Computed values

Cs2Li4AsSb (space group Pmm2), Zn substituting for Li (next to 1 As, 3 Li and 2 Sb), 1 in 16 by DFT-PBEsol (remark: doubtful) -> net spin magnetic moment per cell 0.249 μ_B, maximum local spin moment 0.019 μ_B